Simulation summary

the reaction Rh(C2H4)2(Cp)* → Rh(cyclo[CCHCHCHCH])(C2H4)2* + H* on Rh(211) was studied in RPBE//rev-vdW-DF2 (remark: this method puts whole depositions too far uphill), where its energy of reaction with all species adsorbed separately equals -1.43 eV. the reaction MoH2(Cp)* → MoH(Cp)* + H* on Mo(321) was studied in RPBE//rev-vdW-DF2 (remark: this method puts whole depositions too far uphill), where its energy of reaction with all species adsorbed separately equals -0.21 eV. Within ωB97M-V//r2SCAN+rVV10, the reaction Si-H* + GeH4 → Si-GeH3* + H2 on Si(100)-(2×1), with one H on each dimer atom (1.18 nm² cell) (remark: not checked against measurements) is found to have a reaction energy (from the separated reactants to the separated products, with the product in its lowest form found) of -0.25 eV. The reaction AlMe2(OiPr) → AlC4H10O* + CH3* (AlMe2(OiPr) = isopropoxodimethylaluminium) on clean W(110) (1.13 nm² supercell) was studied in optB88-vdW//r2SCAN+rVV10 (remark: not checked against measurements), where its ΔE_r for forming the adsorbed products from the non-interacting reactants, with the surface annealed equals -2.83 eV.